rev-vdW-DF2//r2SCAN+rVV10 run on adsorbate-free GaAs(110), reaction PH3(g) → PH2* + H* (dissociative adsorption; PH2 goes to the Ga atom and H to the As atom) at two top atoms that surface each other across a trough (bare Ga and bare As), 1.35 nm² cell (remark: not checked against measurements) finished: adsorption energy before reaction (negative if bound) = -0.65 eV, reaction energy (from the separated reactants to the product) = -0.16 eV
ωB97M-V//PBE0-D3(BJ) run on gas-phase reaction GeH3Et → GeH2 + C2H6 (remark: not checked against measurements) finished: reaction enthalpy at 298 K = 124.5 kJ/mol, Gibbs energy of reaction at 298 K and 1 bar = 84 kJ/mol, Gibbs energy of reaction at 500 K and 1 bar = 56 kJ/mol, Gibbs energy of reaction at 700 K and 1 bar = 29 kJ/mol
transition-state theory on r2SCAN-D4//PBE0-D3(BJ) run on gas-phase reaction Si(nPr)F3 → SiHF3 + propene (remark: not checked against measurements) finished: log10 of the high-pressure rate constant in s⁻¹ (200 °C) = -21.3, log10 of the high-pressure rate constant in s⁻¹ (300 °C) = -15.3, log10 of the high-pressure rate constant in s⁻¹ (400 °C) = -11.0
ωB97M-V//ωB97X-D3(BJ) run on gaseous SiH(NiPr2), name: (diisopropylamido)hydridosilicon (remark: not checked against measurements; more diffuse functions might bind the anion more) finished: adiabatic electron affinity = 0.00 eV, anion vertical detachment energy = 0.06 eV
PBEsol on HSE06 geometries run on nitrogen-containing SiO₂ on the ±(0001) surfaces of 4H-SiC, model's 3 Si atoms bonded to two N and two O in the amorphous SiO2 in a stack (remark: atoms' shifts narrowly missed their lab check; one small model of the interface; the frozen core made Si's shifts 12% too large in test molecules; includes this model's interface dipole) finished: mean initial-state Si 2p binding-energy shift (relative to the mean line inside the 4H-SiC) = 0.74 eV, lowest initial-state Si 2p binding-energy shift (relative to the mean line inside the 4H-SiC) = 0.70 eV, highest initial-state Si 2p binding-energy shift (relative to the mean line inside the 4H-SiC) = 0.77 eV
HSE06 hybrid DFT run on V_O defect in the interface region of a-Al₂O₃ on a-In₃GaZn₂O₈, 0.4 Å into the amorphous Al2O3 from interface 1, total charge +2, reaction: H in the O vacancy + H on a nearby anion → the vacancy + H2 (remark: one path at one site in one model; may include a change elsewhere in the stack; not checked against measurements) finished: forward barrier = 1.14 eV, reverse barrier = 1.25 eV, reaction energy (final less initial state) = -0.11 eV
HSE06 ΔSCF on r2SCAN geometries run on Hf1 O4 Zr1 [Pc], tungsten-on-hafnium substitution next to a missing hafnium atom, polar orthorhombic phase, Hf and Zr in alternate (001) planes, charge -2, atom: O with 2 Zr at 2.06 to 2.09 Å and 1 Hf at 2.12 Å, 2.3 Å from the defect (remark: such values missed their lab check) finished: core-level O 1s binding-energy shift (relative to the same site in the perfect crystal) = -1.15 eV, core-level O 1s binding-energy shift (relative to the mean over O's sites in the perfect crystal) = -0.92 eV
a mean-field microkinetic model on RPBE//rev-vdW-DF2 (worse than guessing on published processes) run on thermal atomic layer deposition of Ru on Ru(0001) from RuCl₄ and Si₂H₆, with RuCl₄ dosed first, doses: 10 Pa for 2 s then 100 Pa for 10 s, with 5 s purges (remark: this model missed its lab check; some by-products' volatility is assumed; self-limited growth) finished: net Ru growth per cycle (100 °C) = 5.7 atoms/nm², net Ru growth per cycle (200 °C) = 8.1 atoms/nm², net Ru growth per cycle (300 °C) = 9.1 atoms/nm², net Ru growth per cycle (400 °C) = 10 atoms/nm²
B2GP-PLYP-D3(BJ)//ωB97X-D3(BJ) run on gaseous WF4Cl, name: chlorotetrafluorotungsten (remark: not checked against measurements) finished: vertical ionization energy = 9.13 eV, adiabatic ionization energy = 8.77 eV, vertical electron affinity = 1.69 eV, adiabatic electron affinity = 2.53 eV, anion vertical detachment energy = 3.11 eV
HSE06 on r2SCAN geometries run on amorphous InGaZnO₄ (a-InGaZnO₄), O atom (bonded to 2 In and 2 Zn; 2.74 Å from the defect) at an O vacancy holding two H (charge 0; as two H on metals; the missing O was bonded to 3 In and 1 Ga; nearest metals Ga at 1.7 Å, In at 2.1 Å, In at 2.3 Å, In at 2.6 Å and Zn at 3.4 Å) (remark: such values missed their lab check; a learned potential made the glass) finished: quadrupole coupling C_Q of ¹⁷O = 3.64 MHz
rev-vdW-DF2 run on cyclo-CH(O)CHCH₂CH₂CHCH adsorption structure on Ir(211) (remark: this method missed its lab check) finished: formation energy (against H2O(g), CH4(g) and H2(g)) = 4.46 eV
rev-vdW-DF2 run on cyclo-CCH₂CH(O)CHCHCH adsorption structure on Mo(110) (remark: this method missed its lab check) finished: formation energy (against H2O(g), CH4(g) and H2(g)) = 3.83 eV
r2SCAN on r2SCAN+rVV10 geometries run on gaseous bis(cyclopentadienyl)dimethyltitanium (TiCp2Me2), C atom (bonded to H, 2 C and Ti; one of 10 alike), isolated molecule finished: Bader charge of C (ground state) = -0.16 e, Bader charge of C (with the core hole, counting its charge) = -1.27 e, range of the initial-state C 1s shifts over the like atoms (highest less lowest) = 0.10 eV
r2SCAN-D4//ωB97X-D3(BJ) run on dissociative electron attachment to gas-phase CuH yielding H⁻ and Cu (remark: not checked against measurements) finished: thermochemical threshold energy at 0 K = 2.12 eV
RPBE//r2SCAN+rVV10 run on NH₂/NH-terminated β-Si₃N₄(0001) (6.0 NH₂ nm⁻², 6.0 NH nm⁻²), reaction N-SiH2(NHtBu)* + NH3 → N-SiH2(NH2)* + tBuNH2 (co-reactant's ligand exchange; following N-H* + SiH2(NHtBu)2 → N-SiH2(NHtBu)* + tBuNH2; the grafted Si is bonded to one NH of the surface), 1.50 nm² cell (remark: r2SCAN+rVV10 missed its lab check on barriers) finished: activation barrier (from the adsorbed state) = 1.42 eV, transition-state energy (relative to the separated reactants) = 1.48 eV, reverse barrier (from the adsorbed products) = 1.64 eV, overall barrier (largest rise from any state to a later one, desorption included) = 1.48 eV
HSE06 hybrid DFT run on As2 Zr1 [Pnma], r2SCAN structure, axes b < a < c finished: product ρλ of resistivity and mean free path (constant mean free path, along a) = 52.3 ×10⁻¹⁶ Ω m², product ρλ of resistivity and mean free path (constant mean free path, along b) = 87.6 ×10⁻¹⁶ Ω m², product ρλ of resistivity and mean free path (constant mean free path, along c) = 167 ×10⁻¹⁶ Ω m², product ρλ of resistivity and mean free path (constant mean free path, from the conductivity's mean over directions) = 82.2 ×10⁻¹⁶ Ω m²